DFT results

compound & symmetry & system & experiment & method & remark & result \\
\hline
CuInSe2 & P-4m2 & - & CuInSe2 (I-42d): formation enthalpy = -200 kJ/mol & PET-MAD-S 1.6 (machine-learned potential) & - & enthalpy of formation -0.6 eV per atom \\
TaRu & P4/nmm & - & - & DFT (r2SCAN) & - & density of states within about 0.4 eV of the Fermi energy 0.805 states/eV per atom \\
TaWN & P4/nmm & - & - & DFT-PBEsol & - & density of states within about 0.4 eV of the Fermi energy 0.270 states/eV per atom \\
Zr₂HfTiSi₄ & Pm & superlattice with a 1 + 1 repeat & - & DFT (r2SCAN) & - & enthalpy of formation -0.9 eV per atom \\
Sc₃Ru₂Fe & Cmmm & - & - & DFT (r2SCAN) & - & density of states within about 0.4 eV of the Fermi energy 0.630 states/eV per atom; spin polarization ratio near the Fermi energy -33.07 %; maximum site-projected spin moment 2.716 Bohr magnetons \\
CuIn₂AsS₂ & I4̄m2 & - & - & PET-OMat-S (machine-learned potential) & - & enthalpy of formation -0.4 eV per atom \\
Sc₄CoZnGa₂ & R3̄m & - & - & PBEsol+DMFT & - & maximum long-time d-shell magnetic moment in the paramagnetic phase 0.616 Bohr magnetons; maximum equal-time d-shell moment 1.555 Bohr magnetons; QP mass enhancement 1.494 \\
B19 TiAu & - & - & - & MS2 & doubtful: it includes the strain energy of another functional's geometry & enthalpy of formation -0.5 eV per atom \\
AuAlZn & P4/nmm & superlattice with a 1 + 1 repeat & - & hybrid DFT (HSE06) & - & density of states within about 0.4 eV of the Fermi energy 0.294 states/eV per atom \\
Mg2TiGeO6 & C2/m & 1 + 1 superlattice & - & DFT-PBEsol & doubtful & CBM effective mass 1.20 mₑ \\
Sc₄Zn₂SeS & Amm2 & superlattice with a 1 + 1 repeat & - & DFT-PBEsol & - & calculated band gap 0.0 eV \\
SnPbTe₂ & P4/mmm & superlattice with a 1 + 1 repeat & - & hybrid DFT (HSE06) & - & volume per atom 33 Å^3/atom \\